compound; functional; remark; result; observed
film of Sc(0001) on Nb2C(01−12); r2SCAN+rVV10; -; "interface separation energy 3.42 J m-2; interfacial work of adhesion (bounded above by 2γ of the metal) 3.00 J m-2; contact angle 0 degrees; film–substrate separation 1.78 angstrom"; -
P-3m1 SrZn2P2(0001) on Pnma La2TiO5(001); r2SCAN+rVV10; -; "work of separation per unit area 0.94 J m-2; shortest film–substrate distance 1.91 angstrom; interface dipole Δ 1.85 eV"; -
NiSi(111)/Sb2Te(0001) stack; r2SCAN+rVV10; -; "work of separation per unit area 1.50 J m-2; shortest film–substrate distance 2.45 angstrom; contact potential difference 0.15 eV"; -
ferroelectric orthorhombic HfO2(110)/Cs2ZrCl6(110) stack; r2SCAN+rVV10; -; "work of separation per unit area 0.43 J m-2; shortest film–substrate distance 2.60 angstrom; interface dipole Δ -0.16 eV"; -
Pm-3m BaNbO3(100) on Fm-3m PbS(100); r2SCAN+rVV10; this method failed a lab check: work of separation; work of separation per unit area 1.50 J m-2; -
film of Sc(0001) on B-terminated Ta2B(001); r2SCAN+rVV10; -; "interface separation energy 3.82 J m-2; interfacial work of adhesion (bounded above by 2γ of the metal) 3.00 J m-2; contact angle 0 degrees; film–substrate separation 1.72 angstrom"; -
film of CoAl(110) on Ta2O5(100); r2SCAN+rVV10; this method failed its lab check; "interface separation energy 1.24 J m-2; interfacial work of adhesion (bounded above by 2γ of the metal) 1.24 J m-2; contact angle 122 degrees"; -
MgF2(100)/GaAs(100) stack; r2SCAN+rVV10; -; "work of separation per unit area 0.21 J m-2; shortest film–substrate distance 2.33 angstrom; interface dipole Δ -0.01 eV"; -
hexagonal C(0001)/SrZn2P2(0001) stack; r2SCAN+rVV10; this method failed a lab check: work of separation; work of separation per unit area 0.38 J m-2; -
Hf2N2S(0001)/As2Te3(001) stack; r2SCAN+rVV10; -; "work of separation per unit area 0.42 J m-2; shortest film–substrate distance 1.96 angstrom; interface dipole Δ 0.09 eV"; -
Y2Ti2O7(110)/cubic GeTe(110) stack; r2SCAN+rVV10; -; "work of separation per unit area 0.50 J m-2; shortest film–substrate distance 1.87 angstrom; interface dipole Δ -1.23 eV"; -
La(111) on C-ended Ti3AlC(111) (antiperovskite structure); r2SCAN+rVV10; -; "interface separation energy 2.95 J m-2; interfacial work of adhesion (bounded above by 2γ of the metal) 1.70 J m-2; contact angle 0 degrees; film–substrate separation 1.59 angstrom"; -
TiAl(110)/cubic ZnS(110) stack; r2SCAN+rVV10; this method failed a lab check: work of separation; work of separation per unit area 1.39 J m-2; -
ScAl3(111)/CaPdF6(01-12) stack; r2SCAN+rVV10; this method failed a lab check: work of separation; work of separation per unit area 5.89 J m-2; -
film of CoAl(110) on CaF2(111); r2SCAN+rVV10; this method failed a lab check: a work of adhesion's change between two substrates; "interface separation energy 0.42 J m-2; interfacial work of adhesion (bounded above by 2γ of the metal) 0.42 J m-2; contact angle 148 degrees"; -
film of Rh(001) on PtCoO2(01−12); r2SCAN+rVV10; -; "interface separation energy 3.03 J m-2; interfacial work of adhesion (bounded above by 2γ of the metal) 3.03 J m-2; contact angle 91 degrees; film–substrate separation 1.77 angstrom"; -
Ag(111) on SiC(110) (zinc blende structure); r2SCAN+rVV10; this method failed its lab check; "interface separation energy 1.86 J m-2; interfacial work of adhesion (bounded above by 2γ of the metal) 1.86 J m-2; contact angle 60 degrees"; Ag on SiC: work of adhesion 0.35 J/m² (1373 K, liquid metal)
Cr3C(010)/AlGaAs2(100) [zincblende (110)] stack; r2SCAN+rVV10; this method failed a lab check: work of separation; work of separation per unit area 3.33 J m-2; -
film of RuAl(110) on Ta-terminated tungsten carbide-type TaN(10−12); r2SCAN+rVV10; this method failed its lab check; "interface separation energy 4.19 J m-2; interfacial work of adhesion (bounded above by 2γ of the metal) 4.19 J m-2; contact angle 57 degrees"; -
Pd2Si(10-10)/cubic ZrO2(111) stack; r2SCAN+rVV10; this method failed a lab check: work of separation; work of separation per unit area 1.36 J m-2; -
SrTiO3(110)/TlBr(110) stack; r2SCAN+rVV10; -; "work of separation per unit area 0.86 J m-2; shortest film–substrate distance 2.76 angstrom; interface dipole Δ 0.22 eV"; -
I4/mcm Fe2B(101) on I4/mmm Pt2Si(112); r2SCAN+rVV10; -; "work of separation per unit area 3.44 J m-2; shortest film–substrate distance 2.19 angstrom; contact potential difference -1.14 eV"; -
GaSe(0001) [P6_3/mmc]/Bi2Te3(0001) stack; r2SCAN+rVV10; -; "work of separation per unit area 0.21 J m-2; shortest film–substrate distance 3.73 angstrom; interface dipole Δ -0.03 eV"; -
Be(0001) on Nb-ended NbB2(0001) (aluminium diboride structure); r2SCAN+rVV10; -; "interface separation energy 4.66 J m-2; interfacial work of adhesion (bounded above by 2γ of the metal) 3.99 J m-2; contact angle 0 degrees; film–substrate separation 1.95 angstrom"; -